crystal, space group, functional, lowest q = 0 optical phonon frequency ν_opt (minus sign if imaginary) [cm⁻¹]
Pd2Pb3, P63/mmc, DFT (r2SCAN), 32.53